First-principles data

DFT (r2SCAN) run on KBS₂O₈ (P4/ncc, tetragonal) finished: O 2p electron count per atom (filled states) = 4.8, oxygen 2p band centre (filled states only, valence band top at zero) = -2.88 eV
DFT (r2SCAN) run on Hf2Fe (Fd-3m) finished: Hf 5d electron count per atom (filled states) = 3.1, occupied Hf 5d band center relative to the Fermi level = -1.92 eV, Fe 3d electron count per atom (filled states) = 6.8, occupied Fe 3d band center relative to the Fermi level = -2.19 eV
DFT (r2SCAN) run on Pt₃HfY₂Si₄ (P4̄m2, tetragonal) finished: Si 3p electron count per atom (filled states) = 3.0, occupied Si 3p band center relative to the Fermi level = -3.85 eV
DFT (r2SCAN) run on AlIrRhZr (F4̄3m, cubic) finished: Al 3p electron count per atom (filled states) = 2.2, occupied Al 3p band center relative to the Fermi level = -4.17 eV
DFT (r2SCAN) run on Y5Ni2Ga (I4/mcm) finished: Ga 4p electron count per atom (filled states) = 2.7, occupied Ga 4p band center relative to the Fermi level = -1.54 eV
DFT (r2SCAN) run on TlSn2SbO8 (Cmmm) finished: O 2p electron count per atom (filled states) = 5.0, oxygen 2p band centre (filled states only, valence band top at zero) = -2.52 eV
r2SCAN+rVV10 run on SnUNa₂Te₄ (P2/m, monoclinic) finished: U 6d electron count per atom (filled states) = 2.4, U 5f electron count per atom (filled states) = 2.9, uranium 5f band centre (filled states only, valence band top at zero) = -0.90 eV, Sn 5s electron count per atom (filled states) = 1.9, tin 5s band centre (filled states only, valence band top at zero) = -5.62 eV, Sn 5p electron count per atom (filled states) = 1.9
DFT (r2SCAN) run on La3InGe (Fmmm) finished: La 5d electron count per atom (filled states) = 2.1, occupied La 5d band center relative to the Fermi level = -1.65 eV, La 4f electron count per atom (filled states) = 0.2, occupied La 4f band center relative to the Fermi level = -1.05 eV, In 5s electron count per atom (filled states) = 1.1, occupied In 5s band center relative to the Fermi level = -5.43 eV